DFT results

hexagonal Ag3Cu2In [P-6m2], Au_Ag center (next to 12 Ag), 1 in every 12 substituted
functional: r2SCAN
lattice parameter a: 2.935 Å
c-axis lattice parameter: 13.25 Å
average of the 12 shortest interatomic distances from the doping site: 2.918 Å
relative change in volume per atom: 0.041 %